compound  space group  case  functional  remark  electron effective mass m* [mₑ]
In4CdZnS8  F-43m  -  DFT-LDA  -  0.10
lanthanum orthoantimonate  Cmc2_1  -  DFT (r2SCAN)  -  0.56
Pb2SO  -  sheet  DFT (PBE)  doubtful  0.65
gamma-phosphorus(V) nitride  -  -  AM05  -  0.81
BaCu2O2  I41/amd  -  PBE+U  -  0.37
ScSbSe2Te  R3m  -  DFT (r2SCAN)  doubtful  0.54
3R-moly disulfide  R3m  sheet, 5 ML  LDA (VWN)  -  0.70
BaPbSr2HF7  Pm  -  DFT (PBE)  -  0.95